DFT (r2SCAN) gives an O atom (neighbours Ga at 1.84 Å (which has 3 O), In at 2.12 Å (5 O), In at 2.13 Å (6 O); 2.94 Å from the defect) at an O vacancy (charge 0; the missing O was bonded to 2 Ga and 1 Zn; nearest metals Zn at 1.3 Å, Ga at 1.6 Å, Ga at 1.7 Å, Ga at 3.5 Å and In at 3.8 Å) in a-InGaZnO4 at a low density of 4.75 g/cm³ (remark: not checked against measurements; a learned potential made the glass; with the core hole its sign may differ) an initial-state O 1s binding energy relative to the average for oxygen in the defect-free film of 0.02 eV and an O 1s binding energy shift in the initial-state approximation, relative to the same atom without the defect of 0.16 eV.
TASK on r2SCAN+rVV10 geometries predicts that 2H-MoSe2 (P63/mmc) substitutionally doped with niobium to 3.2×10²⁰ cm⁻³ (2% of the molybdenum sites) (periodically doped bulk layered solid, neutral dopants, cell held at the pristine r2SCAN+rVV10 size and shape, no spin-orbit interaction) (remark: not checked against measurements) has an EV − EF (undoped host with the same number of holes in jellium) of 0.190 eV.
transition-state theory on PBE0-D3(BJ)//ωB97M-V predicts that the gas-phase reaction RhCl(PF3)2 + H2 → RhH(PF3)2 + HCl (remark: not checked against measurements; the saddle lies below the separated products; oxidative addition wasn't searched) has a log10(k′/s⁻¹), with k′ the pseudo-first-order rate constant at 100 Pa co-reactant and 200 °C of -0.9, a log10(k′/s⁻¹), with k′ the pseudo-first-order rate constant at 100 Pa co-reactant and 300 °C of 0.7 and a log10(k′/s⁻¹), with k′ the pseudo-first-order rate constant at 100 Pa co-reactant and 400 °C of 1.8.
r2SCAN+rVV10 gives the polar Pca2₁ phase of ZrO2 with 3.12 cat.% Sr and 3.12 cat.% W (zero stress, one Zr30SrWO64 special quasirandom structure (SQS)) an effective coordination of Sr atoms of 6.8, an average bond distance of Sr to its bonded neighbors of 2.388 Å, an effective coordination of Zr atoms of 6.6, an average bond distance of Zr to its bonded neighbors of 2.144 Å, an effective coordination of W atoms of 6.2 and an average bond distance of W to its bonded neighbors of 1.968 Å.
hybrid DFT (HSE06) gives tetragonal Sc3Rh5B2 in P4/mbm, tetragonal (r2SCAN lattice parameters and atomic positions) a G/A (ballistic) across (001) of 0.498 ×10¹⁵ S/m², a G/A (ballistic) across (100) of 0.254 ×10¹⁵ S/m², a G/A (ballistic) across (110) of 0.225 ×10¹⁵ S/m², a G/A (ballistic) across (101) of 0.490 ×10¹⁵ S/m² and a G/A (ballistic) across (111) of 0.482 ×10¹⁵ S/m².
RPBE//r2SCAN+rVV10 predicts that the reaction N-H* + SiH2Cl2 → N-SiH2Cl* + HCl (first ligand exchange) on AlN(10-10) with Al-NH2 and N-H surface groups, one on each top Al and N atom (surface cell area 0.93 nm²) (remark: not checked against measurements) has an adsorption energy before reaction, E(adsorbed) − E(separated) of 0.29 eV, an E(separated products) − E(separated reactants) of 0.59 eV, an overall reaction energy at the best site found, separated reactants to separated products of 0.50 eV, an energy of reaction from isolated reactants to adsorbed products, before any product desorbs of 0.39 eV and a desorption energy of the gas-phase product of 0.20 eV.
DFT (r2SCAN) gives polar orthorhombic ZrO2 with Ce substituting for 6.25% of the cations ((111) film, +1% epitaxial strain, one Zr30Ce2O64 SQS supercell) (remark: not checked against measurements) a mean static relative permittivity at constant strain of 28.5, a clamped out-of-plane dielectric constant of the film (static) of 28.0, a mean optical dielectric constant of 5.16, an εaa(0) at fixed strain, a being the long axis of 23.4, a static relative permittivity εr along the b axis at constant strain of 30.8 and a static dielectric constant along the polar c axis at fixed strain of 31.4.
r2SCAN on HSE06 geometries predicts that iron at the hafnium position (Fe_Hf) in baddeleyite-type hafnium dioxide (charge -2, spin 2, about C1 symmetry, nucleus: O with 2 Hf at 1.99 to 2.01 Å and 1 Fe at 2.15 Å, 2.15 Å from the atom with the most spin) has a nuclear quadrupole coupling constant of ¹⁷O of -0.37 MHz and an integrated spin magnetization in the atom's Voronoi volume of 0.061 electrons.